Calculated properties

Task: estimate the RPBE on rescaled PBEsol geometries result for a (301) slab of RuAl [Pm-3m, #221] (unreconstructed, vicinal to Al-ended (100), lowest-energy edge termination in PBEsol at midway chemical potentials, whose least coordinated atom is Al with 6 neighbours, with 0.5 more Al atoms per period than the crystal and its terraces would have) (remark: not checked against measurements).
Answer: γ_surf (chemical potentials midway between the pure elements' limits) 1.58 J m-2

Task: estimate the PW6B95-D3(BJ)//ωB97X-D3(BJ) result for the gas-phase oxidative addition of SiH2Cl2 to PtCl2(CO)2 to form Pt(SiH2Cl)Cl3(CO)2 (remark: the same calculation in ωB97M-V missed its lab check on activation energies; part of the path wasn't followed, so the barrier may be higher).
Answer: enthalpy of activation at 298 K (singlet pathway, from separated reactants) 182.4 kJ mol⁻¹

Q: What does HSE06 give for tin substituting for gallium together with added hydrogen near the amorphous Al2O3/amorphous InGaZnO4 interface (2.5 Å into the amorphous InGaZnO4 from interface 1) (remark: one site in one model; shallow levels aren't counted; includes a wider rearrangement of the stack)?
A: The stable charge q between the valence and conduction band edges of a-InGaZnO4 is 2 e.

Q: What does HSE06 give for zinc atom replacing tin in a free-standing 1T-SnS2 monolayer (remark: one charge is never the lowest in HSE06 (negative U); such values missed their lab check)?
A: The ε(0/−) − Ev is 2.11 eV, the Ec − ε(0/−) is 0.42 eV, the (0/-1) charge transition level relative to the vacuum level is -5.33 eV, the ε(−/2−) − Ev is 1.77 eV, the Ec − ε(−/2−) is 0.75 eV and the (-1/-2) charge transition level relative to the vacuum level is -5.67 eV.

Task: estimate the r2SCAN+rVV10 result for the reaction SiH3(nBu) → SiH2(nBu)* + H* (SiH3(nBu) = butylsilane) on bare (100) face of TiN (1.16 nm² cell) (remark: this method missed its lab check on barriers).
Answer: reaction barrier from the adsorbed state 1.08 eV and ΔETS (vs. separated reactants) -0.18 eV

Task: estimate the r²SCAN result for Co solute at the (10-12)[1-210] STGB in hcp Ru (substituting for Ru, 1.46 solute atoms per nm²).
Answer: smallest distance between an cobalt atom and any ruthenium atom 2.49 Å, Q_Bader of solute Co 0.17 e and normal expansion relative to the clean grain boundary -0.05 Å

Task: estimate the ωB97M-V/SMD//B3LYP-D4 with 12 explicit outer waters result for aqueous-phase [Ti(HCO3)(OH)3(H2O)2] (octahedral, singlet, ligand bound by 1 O, protonated at O; ligand, in any protonation state: carbonate).
Answer: net intrinsic atomic orbital charge of the outer-sphere water molecules 0.26 e

Task: estimate the PBEsol on r2SCAN+rVV10 geometries result for rutile TiO2 with 4 F_O and 1 V_Ti per 8-f.u. cell (lowest arrangement found, stress-free, space group C2/m, the ideal rutile cell's axes a ≤ b) (remark: not checked against measurements).
Answer: average BEC of F along a -1.45 e, average Born effective charge of F along the b axis -1.45 e and average Born effective charge of F along the c axis -1.94 e

Task: estimate the r2SCAN+rVV10 result for ethylene glycol adsorbed on bare Cu(111) (coverage 1.14 per nm², intact).
Answer: length of the shortest adsorbate-to-surface O-Cu bond 2.14 Å, largest C-O bond length change, adsorbed minus free molecule 0.023 Å and largest O-H bond length change, adsorbed minus free molecule 0.011 Å

Q: What does ωB97M-V//ωB97X-D3(BJ) give for the gas-phase electron–CH2ClBr collision process yielding the CHClBr⁺ fragment ion, a neutral H atom and 2 free electrons?
A: The thermochemical threshold Eth(0 K) is 12.21 eV.

Task: estimate the r2SCAN+rVV10 result for polar orthorhombic (Pca21) Hf0.5Zr0.5O2 with Y on 6.25% of the cation sites and Ta on 6.25% of the cation sites (stress-free, one quasi-random Hf14Zr14Y2Ta2O64 cell).
Answer: Ta effective coordination number 6.6, mean bond length around Ta 2.045 Å, O effective coordination number 3.4 and mean bond length around O 2.135 Å

Q: What does transition-state theory on optB88-vdW//r2SCAN+rVV10 give for the reaction O-H* + MoO2Cl2 → O-MoO2Cl* + HCl at a full inhibitor layer of butanoic acid (bound by nPrCOOH + OH* → C4H7O2* + H2O; 3.4 per nm²), less one molecule per cell, on amorphous SiO2 with 4.1 OH/nm² (1.45 nm² cell, gas at 10 Pa) (remark: not checked against measurements; one patch of a glass that a learned potential made; the slab has a lower form; with estimated vibrations)?
A: The log10 of the site-normalised net rate (s⁻¹) at 250 °C, parallel reactions not considered is 2.6, the log10 of the site-normalised net rate (s⁻¹) at 400 °C, parallel reactions not considered is 1.8 and the log10 of the site-normalised net rate (s⁻¹) at 550 °C, parallel reactions not considered is 1.4.